DFT results

At the r2SCAN+D3(BJ) level, Br₅ClHg₄I₂ (Fmm2) shows a mean nearest-neighbour (NN) distance of chlorine for a coordination number of 2 of 2.538 angstrom.

At the HSE06+D3 level, AlBr₄Cl₂Lu (C2) shows a mean nearest-neighbour (NN) distance of chlorine for a coordination number of 2 of 2.468 angstrom and a mean nearest-neighbour (NN) distance of bromine for a coordination number of 2 of 2.627 angstrom.

At the HSE06 level, Br₃CdCl₃RbY (P1) shows a mean nearest-neighbour (NN) distance of chlorine for a coordination number of 2 of 2.661 angstrom.

According to r2SCAN+D3(BJ), BrClLuS₂Sc (Pmm2) has a mean nearest-neighbour (NN) distance of chlorine for a coordination number of 2 of 2.518 angstrom.

At the PBEsol level, Br₂ClF₆K₃ (C2/m) shows a mean nearest-neighbour (NN) distance of chlorine for a coordination number of 2 of 1.873 angstrom and a mean nearest-neighbour (NN) distance of bromine for a coordination number of 2 of 1.977 angstrom.